Within r2SCAN, the recoil ejection of HfF2 from the surface of fluorinated m-HfO2(001) (7.6 bridging F nm⁻²) (outward normal recoil on the HfF2 moiety as a whole, bridging ligands shared with neighbours included, surface coordination 4 Hf-O/2 F-Hf, Hf 1.13 Å down from the highest atom, 1.06 nm² surface cell, 0 K) (remark: not checked against measurements) is found to have a frozen-atom removal energy (to take neutral HfF2 far away with every atom frozen) of 17.64 eV.